DFT results

Task: estimate the RPA@PBEsol//r²SCAN+rVV10 result for TMA adsorbed on Cl-terminated Si(111) with one Cl per outermost Si atom (undissociated, 0.87 molecules/nm²) (remark: not checked against measurements; counts from the monomer, though the vapour can be largely dimers; at best metastable, as a reacted form is lower in r2SCAN+rVV10).
Answer: adsorption energy (negative if bound) -0.28 eV

Task: estimate the HSE06-D3//r²SCAN+rVV10 result for NH$_{3}$ adsorbed on low-cristobalite SiO$_{2}$(101) with a surface OCH$_{3}$ density of 4.9 nm⁻² (undissociated, 0.61 molecules/nm²) (remark: not checked against measurements; distant slab atoms move, so it may depend on the cell's size; at best metastable, as a reacted form is lower in r2SCAN+rVV10).
Answer: adsorption energy (negative if bound) -0.29 eV

Task: estimate the r²SCAN+rVV10//rev-vdW-DF2 result for Ni(iPr-dad)2 adsorbed on Ni-terminated δ-Ni2Si(100) (axes b < a < c) (iPr-dad: 1,4-diisopropyl-1,4-diazabutadiene) (remark: the same calculation in rev-vdW-DF2 missed its lab check; may include the slab's own magnetism).
Answer: adsorption energy (negative if bound) -2.90 eV and formation energy (against Ni(s), CH4(g), NH3(g) and H2(g)) 14.98 eV

Task: estimate the r²SCAN+rVV10//rev-vdW-DF2 result for SiCl4 adsorbed on Mo(321) (remark: the same calculation in rev-vdW-DF2 missed its lab check; some starts fell apart, so it may be short-lived).
Answer: adsorption energy (negative if bound) -0.89 eV and formation energy (against HCl(g), SiH4(g) and H2(g)) -4.22 eV

Task: estimate the rev-vdW-DF2 result for SiCl2I2 adsorbed on Si-terminated ZrSi2(021) (axes c < a < b) (remark: this method missed its lab check).
Answer: adsorption energy (negative if bound) -0.77 eV and formation energy (against HCl(g), SiH4(g), HI(g) and H2(g)) -3.64 eV

Q: What does RPBE-D3//r²SCAN+rVV10 give for Zr(NMe2)4 adsorbed on fluorinated monoclinic HfO2(001), with 7.6 bridging F per nm² (undissociated, 0.95 molecules/nm²) (remark: not checked against measurements; one of several forms of this termination; the surface is metastable, as it has a lower form)?
A: The adsorption energy (negative if bound) is -2.65 eV.

Q: What does rev-vdW-DF2 give for SiMe3(NEt2) adsorbed on TiN(111), with a full layer of O in the places of the next N (undissociated, 1.08 molecules/nm²) (remark: not checked against measurements; an idealized termination; a bond of the surface opens)?
A: The adsorption energy (negative if bound) is -1.07 eV.

Q: What does RPBE-D3//r²SCAN+rVV10 give for GaEt3 adsorbed on hydroxylated α-Al2O3(0001), with 15.3 bridging OH per nm² (undissociated, 0.73 molecules/nm²) (remark: not checked against measurements)?
A: The adsorption energy (negative if bound) is -1.14 eV.